At the PBE+U level, cubic SrIrO3 shows a mean density of states in a window of roughly ±0.2 eV centred on E_F of 0.833 states/eV per atom.
At the SevenNet-l3i5 (machine-learned potential) level, Co1 Mn1 (P-6m2, hexagonal) shows a volume per atom of 10.3 Å³ per atom.